DFT results

Formula & Symmetry & Case & observed & Theory & Remark & Result \\
\hline
AgPbTeF & P4/nmm & at 6 GPa & - & LDA & - & calculated VBM–CBM gap 0.68 eV \\
rhombohedral ordered Mg0.5Zn0.5Se & R3m & -3.6% (0001) biaxial strain & - & RS-DDH & - & calculated VBM–CBM gap 2.95 eV \\
rhombohedral lead magnesium sulfide (Pb3MgS4) & R-3m & - & - & HSE & - & volume 24.3 Å^3/atom \\
hexagonal BeS (beryllium sulfide) & P6_3/mmc & - & - & MACE-MPA-0+D3(BJ) (machine-learned potential) & - & volume 12.0 Å^3/atom \\
tetragonal In2Mg intermetallic & I4/mcm & - & - & r²SCAN & - & ρλ product along [001] 8.912 10⁻¹⁶ Ω m² \\
trigonal HgCu2S2Te & P3m1 & - & - & HSE & - & calculated VBM–CBM gap 0.00 eV \\
8H-zinc sulfide & - & +1.6% biaxial strain in (11-20), no Poisson relaxation & unstrained ZnS (8H, P63mc): band gap = 3.83 eV & AM05 & - & calculated lowest direct bandgap 1.961 eV \\
rhombohedral Lu2AsBi & R-3m & - & - & CHGNet 0.3.0 (machine-learned potential) & - & wavenumber of the lowest-lying optical phonon at the Brillouin zone centre (negative if imaginary) 40.57 cm-1 \\
rhombohedral hafnium niobium carbide (HfNbC2) & R3m & - & - & HSE12s+SOC & - & density of states within about 0.2 eV of the Fermi energy 0.424 states/eV per atom; mean carrier speed at the Fermi energy 3.727 10⁵ m/s \\
TaWV2S8 & Pmm2 & +0.8% biaxial strain in the (010) plane & - & r²SCAN & - & density of states within about 0.4 eV of the Fermi energy 0.277 states/eV per atom; spin polarization near EF -28.66 %; largest on-site spin moment 1.273 Bohr magnetons \\
monoclinic SrGeS2 & Pm & - & - & GGA-PBEsol & - & calculated lowest direct bandgap 0.845 eV \\
trigonal Ga3Al2BAs6 & P3m1 & -0.8% (0001) biaxial strain & - & HSE & - & strain perpendicular to the (0001) plane 0.351 % \\
orthorhombic ordered Cs0.75Rb0.25CN & Fmm2 & - & - & HSE & doubtful: the cell may not be fully relaxed & highest Γ-point phonon frequency of the simulation cell 2172 cm-1 \\
rhombohedral niobium ruthenium silicide (NbRu3Si4) & R3 & - & - & GGA-PBEsol & - & volume 13.5 Å^3/atom \\
rhombohedral ordered MgIn1.5Ga0.5O4 & R-3m & - & - & r2SCAN+D4 & - & wavenumber of the lowest-lying optical phonon at the Brillouin zone centre (negative if imaginary) 88.67 cm-1; mean electronic dielectric constant ε∞ 3.620; direction-averaged n(0) 1.903; extraordinary minus ordinary refractive index 0.003 \\
orthorhombic yttrium lutetium zirconium phosphide (YLu3Zr2P6) & Amm2 & +0.75% (010) biaxial strain & - & SOGGA & - & density of states within about 0.4 eV of the Fermi energy 0.273 states/eV per atom \\
V2Ru3In & P4/mmm & - & - & PET-MAD-S 1.6 (machine-learned potential) & - & volume 14.6 Å^3/atom \\
trigonal ordered Mg0.25Hg0.25Zn0.5Te & P3m1 & -3% biaxial strain in (0001), no Poisson relaxation & - & GGA-PBEsol & without LO-TO splitting & highest phonon wavenumber at q = 0 (without LO–TO splitting) 298 cm-1 \\
rhombohedral ordered CrGeS0.5Te1.5 & R3m & - & - & optB88-vdW & doubtful: it includes the strain energy of another functional's geometry & ΔEf -0.08 eV per atom \\
tetragonal ordered Mg2.5Cd0.5Pt2Au & I4/mmm & 10 GPa & - & GGA-PBEsol & - & wavenumber of the lowest-lying optical phonon at the Brillouin zone centre (negative if imaginary) 72.38 cm-1 \\
monoclinic ordered In0.5Al0.5P0.5As0.5 & Cm & - & - & GGA-PBEsol & - & ΔEf -0.34 eV per atom \\
RuAsSe & P21/c & - & - & GGA-PBEsol & - & bulk modulus K 157 GPa \\
MoNi3 & Pmmn & - & - & optPBE-vdW & - & ΔEf -0.10 eV per atom \\
trigonal indium gallium nitride (InGa5N6) & P3m1 & - & - & r²SCAN & - & volume 12.0 Å^3/atom \\